DFT results

Calculations on cubic nickel zinc germanide (Ni7Zn6Ge2) [Fd-3m] with r2SCAN yield a lattice vibrational free energy at 50 K of 32 meV atom⁻¹, a lattice vibrational free energy at 100 K of 29 meV atom⁻¹, a lattice vibrational free energy at 200 K of 11 meV atom⁻¹, a lattice vibrational free energy at 298 K of -17 meV atom⁻¹, a lattice vibrational free energy at 600 K of -147 meV atom⁻¹ and a lattice vibrational free energy at 1000 K of -378 meV atom⁻¹.
With HSE06 + spin-orbit coupling, we obtain for conduction-band electrons in orthorhombic ordered Hg0.5Zn0.5Se [Pmn2_1] a 900 K Seebeck coefficient when doped to 1e+18 carriers per cubic centimeter of -325 μV K⁻¹ and a 900 K Seebeck coefficient when doped to 1e+19 carriers per cubic centimeter of -155 μV K⁻¹.
With r2SCAN+U and HSE06, we obtain for Tl2Fe(SO4)2·6H2O Tutton salt a frequency of the strongest IR mode of 3326 cm⁻¹, an absolute infrared intensity of the most intense band of 4517 km/mol, a total infrared intensity of 29983 km/mol and a highest polar LO phonon frequency of 3531 cm⁻¹.
Calculations on orthorhombic sodium gallium chloride (NaGaCl4) [P2_12_12_1] with r2SCAN and r2SCAN+rVV10 (remark: signs depend on the cell's orientation) yield an electronic part of the linear electro-optic coefficient r41 of -0.09 pm/V, an electronic part of the linear electro-optic coefficient r63 of -0.09 pm/V and an electronic part of the linear electro-optic coefficient r52 of -0.09 pm/V.
With r2SCAN + spin-orbit coupling, we obtain for cubic intermetallic HfRhBi [F-43m] (remark: The undoped crystal's own electrons and holes change the coefficient by 10 μV/K or more up to 10¹⁸ per cm³ at 600 K and up to 10¹⁹ at 900 K, and the second set's often at heavier doping and lower temperature too. Those values hang on the gap, and on giving electrons and holes the same relaxation time. HSE06 gives these bands a gap of 0.76 eV) a thermopower of the undoped material at 300 K assuming DOS-proportional scattering of -872 μV K⁻¹, a thermopower of the undoped material at 600 K assuming DOS-proportional scattering of -433 μV K⁻¹ and a thermopower of the undoped material at 900 K assuming DOS-proportional scattering of -283 μV K⁻¹.
With r2SCAN, we obtain for tetragonal intermetallic ErMgSn [I4/mmm] an a-axis plasma energy of 3.6 eV and a ħω_p,c of 2.2 eV.
With r2SCAN, we obtain for monoclinic IrO2F [Cc] (temperature: 300 K) a third-order force as a percentage of the second-order force for classical thermal displacements of 16, a % of heat-carrying phonon scattering from 4ph processes of 4 and a tunnelling contribution as a percentage of thermal conductivity of 1.
Calculations on orthorhombic CaMnOS [Cmc2_1] with r2SCAN yield a mean on-site interatomic force constant (IFC) for Ca of 107 N/m, a mean on-site interatomic force constant (IFC) for Mn of 146 N/m, a mean on-site interatomic force constant (IFC) for O of 161 N/m and a mean on-site interatomic force constant (IFC) for S of 106 N/m.